Calculations on the N_{Ge}–V_{Ge} pair in diamond-cubic Ge (#227) (at the measured lattice, charge -1) with r2SCAN meta-GGA (remark: such values missed their lab check; the ground state's spin is unsure; one k-point can split like atoms by about 0.3 eV) yield an initial-state Ge 2p binding-energy shift from the perfect crystal (mean over 2 atoms 4.2 Å from the defect's centre, the lower in value of 2 sorts there) of -0.41 eV, an initial-state Ge 2p binding-energy shift from the perfect crystal (one atom 4.2 Å from the defect's centre, the higher in value of 2 sorts there) of -0.32 eV, an initial-state Ge 2p binding-energy shift from the perfect crystal (mean over 3 atoms 4.8 Å from the defect's centre) of -0.25 eV, an initial-state Ge 2p binding-energy shift from the perfect crystal (one atom 5.2 Å from the defect's centre) of -0.47 eV, an initial-state Ge 2p binding-energy shift from the perfect crystal (mean over 2 atoms 6.0 Å from the defect's centre) of -0.32 eV and an initial-state Ge 2p binding-energy shift from the perfect crystal (one atom 6.1 Å from the defect's centre) of -0.34 eV.